| compound | space group | method | hyperbolic bandwidth [eV] | mean imaginary part of the interband dielectric function from 800 to 2500 nm |
|---|---|---|---|---|
| Ca2 N2 Ni1 Rh1 | Pmmm | r2SCAN | 0.70 | 11 |
| Au1 Ca1 Y1 Zn1 | P4mm | r2SCAN | 0.00 | 39 |
| Al4 Ca2 Cu3 Pt1 | P-4m2 | r2SCAN | 0.00 | 47 |
| La2 Pt4 Rh1 Sn3 | P-4m2 | r2SCAN | 0.00 | 39 |
| Ca1 Pd6 Sb4 | P-6m2 | r2SCAN | 0.00 | 43 |
| Al1 Cu5 Si2 | Pbam | r2SCAN | 0.00 | 46 |
| Ge2 Pd2 Sr1 | P4/nmm | r2SCAN | 0.00 | 38 |
| Al1 Cu2 | P-3m1 | r2SCAN | 0.00 | 9.5 |
| Al2 Ir1 La1 | R-3m | r2SCAN | 0.00 | 21 |
| Ge2 La1 Pd1 Pt1 | P4/nmm | r2SCAN | 0.00 | 36 |
| Ge1 S4 Y6 | Cmcm | r2SCAN | 0.00 | 31 |
| Y4Sb3S | Cmmm | r2SCAN+rVV10 | 0.00 | 3.2 |
| Au3 Bi2 Sb2 | C2/m | r2SCAN+rVV10 | 0.00 | 52 |
| B1 Rh4 Y1 | P6/mmm | r2SCAN | 0.00 | 43 |
| Al1 S3 Y4 | Cmmm | r2SCAN | 0.00 | 19 |
| Ca2 Ni3 Pd1 Sn4 | P-4m2 | r2SCAN | 0.00 | 38 |